We ran r2SCAN+rVV10 on PdTe₂Se₄ in Cmmm and found that its worst-axis ρ_0λ is 18.0 ×10⁻¹⁶ Ω m².
When YCu2Al in R-3m is calculated with r²SCAN, the worst-axis ρ_0λ is 22.9 ×10⁻¹⁶ Ω m².
We ran r2SCAN+rVV10 on Na₃Mn₂CrTe₆ in C2/m and found that its worst-axis ρ_0λ is 88.3 ×10⁻¹⁶ Ω m² and its current spin polarisation P is 100 %.
We ran r²SCAN on InTi₅Se₈ in C2/m and found that its worst-axis ρ_0λ is 215 ×10⁻¹⁶ Ω m² and its current spin polarisation P is -20 %.
When Ca₃Mg₂Ag₃ in P6₃/mcm is calculated with r²SCAN, the worst-axis ρ_0λ is 18.0 ×10⁻¹⁶ Ω m².
When ScAgIn in P-62m is calculated with r²SCAN, the worst-axis ρ_0λ is 71.2 ×10⁻¹⁶ Ω m².
When SrCu₃Zn₂ in Cmcm is calculated with r²SCAN, the worst-axis ρ_0λ is 24.1 ×10⁻¹⁶ Ω m².
When La₆AgSe₅ in C2/m is calculated with r2SCAN+rVV10, the worst-axis ρ_0λ is 38.1 ×10⁻¹⁶ Ω m².
When Mg₂Cu in Fddd is calculated with r²SCAN, the worst-axis ρ_0λ is 17.2 ×10⁻¹⁶ Ω m².
We ran r²SCAN on Y₂AgAu₆ in C2/m and found that its worst-axis ρ_0λ is 23.1 ×10⁻¹⁶ Ω m².
We ran r²SCAN on Fe5B2 in Cmmm and found that its worst-axis ρ_0λ is 17.7 ×10⁻¹⁶ Ω m² and its current spin polarisation P is 67 %.
We ran r²SCAN on Ba₂SrCaAg in P4/mmm and found that its worst-axis ρ_0λ is 41.8 ×10⁻¹⁶ Ω m².
We ran r²SCAN on MgAu6Zn8 in R-3 and found that its worst-axis ρ_0λ is 12.4 ×10⁻¹⁶ Ω m².
When YAuZn4 in P-6m2 is calculated with r²SCAN, the worst-axis ρ_0λ is 16.5 ×10⁻¹⁶ Ω m².
When Hf₂Co₃Si₅ in Cmc2₁ is calculated with r²SCAN, the worst-axis ρ_0λ is 115 ×10⁻¹⁶ Ω m².
When Cs3HgSn4 in Pmmn is calculated with r²SCAN, the worst-axis ρ_0λ is 239 ×10⁻¹⁶ Ω m².